Simulation summary

Nb2B5 (C2/c)
functional: DFT-r2SCAN
volume: 9 Å³/atom